Calculated properties

* interstitial H in non-crystalline In-Ti oxide of metal ratio In:Ti = 5:1, charge -1, hydroxyl O bonded to In at 2.10 and 2.13 Å, next O at 1.64 Å from H: r2SCAN meta-GGA (remark: a learned potential made the glass; this method's wavenumbers just missed their lab check) harmonic O–H stretch wavenumber 2992 cm⁻¹, r(O–H) 1.000 Å, Bader charge of the hydrogen atom 0.62 e